Q: What does transition-state theory on optB88-vdW//r2SCAN+rVV10 give for the reaction O-H* + Hf(OiPr)4 → O-Hf(OiPr)3* + iPrOH (Hf(OiPr)4 = tetraisopropoxohafnium) at a full inhibitor layer of bis(dimethylamino)dimethylsilane (bound by SiMe2(NMe2)2 + H* → SiC4H12N* + C2H7N; 2.1 per nm²), less one molecule per cell, on non-crystalline SiO2 with 4.1 surface OH groups per square nanometer (10 Pa gas pressure, 1.45 nm² cell) (remark: not checked against measurements; one patch of a glass that a learned potential made; the reference layer relaxed to a lower form; the separated products may be too high; the slab has a lower form; with estimated vibrations)?
A: The Arrhenius-form activation energy for release of the gaseous product from the surface at 250 °C is 0.94 eV and the 250 °C desorption rate constant of the gaseous product, as log10(k/s⁻¹) is 8.6.